{"compound": "orthorhombic Cu2Pt3Ti", "space_group": "Cmmm", "method": "r2SCAN meta-GGA", "Ti-3d N(EF) per eV per Ti atom": 0.73, "Pt-5d N(EF) per eV per Pt atom": 0.23, "Cu-3d N(EF) per eV per Cu atom": 0.12}
{"compound": "orthorhombic FeScSi", "space_group": "Pnma", "method": "r2SCAN meta-GGA", "Sc-3d N(EF) per eV per Sc atom": 0.40, "Fe-3d N(EF) per eV per Fe atom": 0.52, "Si-3p N(EF) per eV per Si atom": 0.22}
{"compound": "tetragonal Ir3CoTi4", "space_group": "I4/mmm", "method": "r2SCAN meta-GGA", "Ti-3d N(EF) per eV per Ti atom": 0.80, "Co-3d N(EF) per eV per Co atom": 0.13, "Ir-5d N(EF) per eV per Ir atom": 0.55}
{"compound": "rhombohedral ScYCS", "space_group": "R3m", "method": "r2SCAN meta-GGA", "Y-4d N(EF) per eV per Y atom": 0.009, "Sc-3d N(EF) per eV per Sc atom": 0.011, "C-2p N(EF) per eV per C atom": 0.015, "S-3p N(EF) per eV per S atom": 0.008}
{"compound": "rhombohedral Co2Mn5", "space_group": "R-3m", "method": "r2SCAN meta-GGA", "Mn-3d N(EF) per eV per Mn atom": 0.37, "Co-3d N(EF) per eV per Co atom": 0.18}
{"compound": "hexagonal In3Rh2Zr3", "space_group": "P-62m", "method": "r2SCAN meta-GGA", "Zr-4d N(EF) per eV per Zr atom": 0.48, "Rh-4d N(EF) per eV per Rh atom": 0.27, "In-5s N(EF) per eV per In atom": 0.019, "In-5p N(EF) per eV per In atom": 0.21}
{"compound": "monoclinic Au2Cu2PtPd2", "space_group": "C2/m", "method": "r2SCAN meta-GGA", "Pd-4d N(EF) per eV per Pd atom": 0.67, "Pt-5d N(EF) per eV per Pt atom": 1.00, "Cu-3d N(EF) per eV per Cu atom": 0.12, "Au-5d N(EF) per eV per Au atom": 0.079}
{"compound": "FeRh2Ir2", "space_group": "Immm", "method": "r2SCAN meta-GGA", "Fe-3d N(EF) per eV per Fe atom": 0.65, "Rh-4d N(EF) per eV per Rh atom": 1.04, "Ir-5d N(EF) per eV per Ir atom": 0.90}